{"formula": "FeP4O12", "sg": "P21", "xc": "r²SCAN+U", "me* [m_e]": 22.00}
{"formula": "Cs2SiB4S9", "sg": "C2", "xc": "r²SCAN+rVV10 shifted to the HSE06 gap", "refractive index n (λ → ∞)": 2.03, "electronic dielectric constant": 4.14, "589 nm refractive index": 2.10, "Δn(λ → ∞)": 0.110, "Δn(589 nm)": 0.124, "νd": 21}